Calculated properties

optB88-vdW//rev-vdW-DF2 predicts that the surface reaction Al(CH3)2(ads) + MoOCl4(ads) → Al(CH3)2Cl(ads) + MoOCl3(ads) on Mo(110) (remark: this method puts whole depositions too far uphill) has a ΔE of reaction with adsorbates at infinite separation of -0.65 eV.
HSE06 on r2SCAN geometries predicts that an O atom (bonded to 2 In, 1 Ga and 1 Zn; 2.50 Å from the defect) at an O vacancy (charge 0; the missing O was bonded to 2 In and 2 Zn; nearest metals In at 1.7 Å, Zn at 2.1 Å, In at 2.2 Å, Zn at 2.6 Å and Ga at 3.2 Å) in a-InGaZnO (In:Ga:Zn = 3:1:1) (remark: such values missed their lab check; a learned potential made the glass) has a ¹⁷O C_Q of 4.22 MHz.
HSE06 on r2SCAN geometries gives an O atom (bonded to 2 In, 1 Ga and 1 Zn; 3.90 Å from the defect) at interstitial H (charge +1; as a hydroxyl; nearest metals Ga at 2.4 Å, Zn at 2.7 Å, In at 2.7 Å, Ga at 2.8 Å and In at 3.0 Å) in a-InGaZnO (In:Ga:Zn = 1:2:1) (remark: such values missed their lab check; a learned potential made the glass) a ¹⁷O C_Q of -1.96 MHz.
LAK on r2SCAN geometries gives an O atom (bonded to 3 In and 1 Zn at 1.97 to 2.45 Å) in amorphous InGaZnO4 quenched at 3 K/ps (defect-free, melt-quenched sample 8) (remark: such values missed their lab check; a learned potential made the glass; the sign means little, as η is near 1) a ¹⁷O C_Q of 1.62 MHz.